As3ClMn5O12 (P63/m, no. 176) | r2SCAN+U | n-type DOS effective mass 0.39 mₑ | NC (300 K) 6e+18 cm^-3 | spacing of the two lowest conduction bands in the spin channel of the CBM 1.76 eV | effective hole mass 1.3 mₑ | density of states effective mass of holes 5.6 mₑ | effective density of states at the valence band edge at room temperature 3.3e+20 cm^-3
Cs4KNaSb2 (P-6m2) | r2SCAN+rVV10 | mean Bader atomic volume of cesium 44.1 Å3 | mean Bader atomic volume of potassium 25.9 Å3 | mean Bader atomic volume of sodium 15.8 Å3 | mean Bader atomic volume of antimony 73.8 Å3
SrY2Zn3 (P4/mmm) | r2SCAN | imaginary part of the interband dielectric function at 3 eV 11 | imaginary part of the interband dielectric function at 5 eV 4.0
Ag5Ba2LaS6 (C2/m, no. 12) | r2SCAN | mean Bader atomic volume of silver 20.3 Å3 | mean Bader atomic volume of barium 26.4 Å3 | mean Bader atomic volume of lanthanum 20.8 Å3 | mean Bader atomic volume of sulfur 26.8 Å3